Simulation summary

crystal, space group, system, method, remark, result, expt.
ordered Mo₀.₇₅W₀.₂₅O₃, "Cm, no. 8", -, hybrid DFT (HSE06), -, "theoretical density 4.923 g/cm3; average nearest-neighbor distance 1.740 angstrom; lattice constant a 10.66 angstrom; lattice parameter b 10.65 angstrom; c 3.943 angstrom; ∠(a, c) of the conventional cell 90.06 deg", -
TiMo3Si2C6, P3m1, -1.5% uniaxial strain along [0001], HISS+SOC, -, "near-Fermi-level density of states (DOS, window half-width ≈ 0.4 eV) 0.281 states/eV per atom; ΔE vs. the undeformed cell 2.950 meV atom⁻¹; uniaxial tensile stress (negative in compression) -5.433 GPa", -
Cd2Hg2ZnSe5, R3m, +2.4% biaxial strain in the (10-10) plane, DFT-PBEsol, -, V/N 28 Å3/atom, -
MgLa2TiO6, C2/m, -, HISS, -, calculated Eg (direct) 5.770 eV, -
zirconium nitride Zr₃N₄, "R3̄m, no. 166", -, DFT (r2SCAN), without LO-TO splitting, highest Γ-point phonon frequency 683 cm^-1, -
Al₂BP₃, "P3m1, no. 156", "[0001] axis strained by +3%, remaining dimensions unchanged", DFT-PBEsol, -, ΔE vs. the undeformed cell 10.95 meV atom⁻¹; uniaxial tensile stress (negative in compression) 6.652 GPa, -
KLi₄NBr₂, "R3̄m, no. 166", -, r2SCAN+D4, doubtful: it includes the strain energy of another functional's geometry, ΔEf -1.2 eV/atom, -
Sn4P5N3, R3, -, DFT (r2SCAN), -, theoretical density 5.478 g/cm3; average nearest-neighbor distance 2.005 angstrom; lattice constant a 8.378 angstrom; c 10.05 angstrom; average nearest-neighbor distance for nitrogen atoms 1.724 angstrom; average nearest-neighbor distance for phosphorus atoms 1.874 angstrom, -
La-Cd compound LaCd₅, "P6/mmm, no. 191", -, DFT-PBEsol, -, "near-Fermi-level density of states (DOS, window half-width ≈ 0.2 eV) 0.442 states/eV per atom; modulus of rigidity (Hill average) 31.03 GPa; modulus of elasticity (Hill average) 80.43 GPa; second-order elastic constant C11 98.25 GPa; second-order elastic constant C12 48.47 GPa; second-order elastic constant C13 46.09 GPa", -
Sc6Ni2RuIr3, C2/m, -, DFT-PBEsol, doubtful: it relaxed to a cell whose proportions differ from the given one's by over 8%, bulk modulus 157 GPa, -
B-Ta₂O₅, -, -1.5% biaxial (001) strain at constant perpendicular cell length, DFT-PBEsol, -, frequency of the lowest Γ-point optical mode (negative values denote imaginary frequencies) 80.46 cm^-1; average ε∞ 5.689; zero-frequency electronic refractive index (directional average) 2.385, "unstrained Ta2O5 (phase not stated): electronic permittivity = 4.84 (refractive index squared), refractive index = 2.28 (at 400 nm)"
ordered Ba₀.₈Ca₀.₂S, "R3̄m, no. 166", -, DFT (r2SCAN), -, frequency of the lowest Γ-point optical mode (negative values denote imaginary frequencies) 46.50 cm^-1, -